compound & case & method & remark & (+1/-3) charge transition level above the VBM of InAs [eV] & Ec − E(+1/-3), InAs [eV] & thermodynamic charge-state transition energy (+1/-3) measured from the valence band top of amorphous HfO2 [eV] & E_CBM(a-HfO2) − ε(+1/-3) [eV] \\
\hline
an In vacancy near the interface of HfO2 on In-terminated InAs(001) & 6.7 Å into the InAs from interface 2, the lower cation-terminated (001) face of InAs against HfO2, at a site bonded to 4 As & HSE06 & one site in one model; one charge is only metastable; the defect moves or rebonds away from this site; this method missed its lab check & 0.59 & -0.34 & 2.67 & 2.89 \\